Calculated properties

According to r²SCAN, H interstitial in an amorphous In-W mixed oxide (In:W = 14:1 by moles of metal) (site average) (remark: a learned potential made the glass; not checked against measurements; some of its traps are shallow in r2SCAN, and may ionise in a larger cell) has a relative energy of OH beside two trapped electrons with respect to the hydride (q = -1) of -0.58 eV.
According to HISS, H interstitial in an amorphous In-La mixed oxide (In:La = 5:1 by moles of metal) (site average) (remark: a learned potential made the glass; not checked against measurements; some of its traps are shallow in r2SCAN, and may ionise in a larger cell) has a relative energy of OH beside two trapped electrons with respect to the hydride (q = -1) of -0.62 eV.